Simulation summary

Crystal  Space group  Functional  Result  lab value
CaCu3Ru4O12  #204  PBE  density 6.60 g/cm³; energy above competing phases 33 meV/atom; cohesive energy 4.91 eV/atom; states at Fermi level 0.62 per eV per atom  -
AlI2Br  #12  r2SCAN+D4  density 3.61 g/cm³; energy above competing phases 10 meV/atom  -
Na3BiS3  R3c  PBE  density 3.78 g/cm³; energy above competing phases 22 meV/atom; cohesive energy 3.01 eV/atom  -
AuInPb  #166  r2SCAN  density 11.01 g/cm³; cohesive energy 3.04 eV/atom; states at Fermi level 0.37 per eV per atom  -
Sc2Hf6Zr  #63  r2SCAN  density 10.15 g/cm³; energy above competing phases 15 meV/atom; cohesive energy 5.76 eV/atom; states at Fermi level 0.64 per eV per atom  -
CaUO3  #62  r2SCAN+rVV10  density 7.34 g/cm³; cohesive energy 6.79 eV/atom  CaUO3 (perovskite type): density = 7.57 g/cm³ (X-ray cell volume)
La2MgSb4  P4/nmm  r2SCAN  density 6.32 g/cm³; energy above competing phases 102 meV/atom; cohesive energy 3.74 eV/atom; states at Fermi level 0.41 per eV per atom  -
BiCu3O2(SeO3)2Cl francisite  -  r2SCAN+rVV10  density 5.50 g/cm³; energy above competing phases -13 meV/atom; cohesive energy 3.94 eV/atom  density = 5.42 g/cm³ (francisite, calculated from X-ray cell)
La2HfO5  C2/c  r2SCAN  density 7.31 g/cm³; cohesive energy 7.30 eV/atom  -
Li5AlS4  #59  r2SCAN  density 1.76 g/cm³; energy above competing phases -4 meV/atom; cohesive energy 3.83 eV/atom  -
TiMn2Si6  #21  r2SCAN  density 4.91 g/cm³; cohesive energy 4.60 eV/atom  -
MnAs2O6  #162  r2SCAN  density 5.32 g/cm³; energy above competing phases -15 meV/atom; cohesive energy 4.42 eV/atom  -
NaCuO  #194  r2SCAN  density 4.00 g/cm³; energy above competing phases 65 meV/atom; cohesive energy 3.64 eV/atom  -
Pt3Ga  #140  r2SCAN  density 18.16 g/cm³; energy above competing phases -38 meV/atom; cohesive energy 5.45 eV/atom; states at Fermi level 0.53 per eV per atom  -
CsAgBr2  #63  optB86b-vdW  density 5.01 g/cm³; energy above competing phases -7 meV/atom  -
CrVO3  #161  r2SCAN+U  density 5.05 g/cm³; energy above competing phases 3 meV/atom  -